Calculated properties

* V3O2 [P2_1/m, #11]: r²SCAN magnetic moment per atom 0.0 μ_B/atom
* Lu3NiAl5 [P-62m, #189]: r²SCAN magnetic moment per atom 0.0 μ_B/atom
* FeHf(BO3)2 [R-3, #148]: GGA-PBE magnetic moment per atom 0.0 μ_B/atom
* SrCaTiO4 [P4/nmm]: r²SCAN magnetic moment per atom 0.0 μ_B/atom
* LiAuF4 [P4/mcc]: r²SCAN magnetic moment per atom 0.0 μ_B/atom
* Ti2Si3O10 [Fdd2]: r²SCAN magnetic moment per atom 0.0 μ_B/atom
* zincblende InAs: r²SCAN+rVV10 magnetic moment per atom 0.0 μ_B/atom
* LuB3O6 [Cc]: GGA-PBE magnetic moment per atom 0.0 μ_B/atom
* Ca2InTaO6 [P2_1/c, #14]: GGA-PBE magnetic moment per atom 0.0 μ_B/atom
* BaAu2S2 [I4_1/amd, #141]: r²SCAN+rVV10 magnetic moment per atom 0.0 μ_B/atom
* YO [R-3m, #166]: GGA-PBE magnetic moment per atom 0.0 μ_B/atom
* LaRuSi [P4/nmm, #129]: optB86b-vdW magnetic moment per atom 0.0 μ_B/atom
* CrVO3 [R3c]: r²SCAN (remark: the magnetic order is undecided) magnetic moment per atom 0.2 μ_B/atom
* Li3TlI4 [Pmn2_1, #31]: GGA-PBE magnetic moment per atom 0.0 μ_B/atom
* Fe3O2Br5 [C2/m, #12]: r²SCAN+U+rVV10 magnetic moment per atom 0.0 μ_B/atom
* ThMgCd2 [Fm-3m, #225]: r²SCAN magnetic moment per atom 0.0 μ_B/atom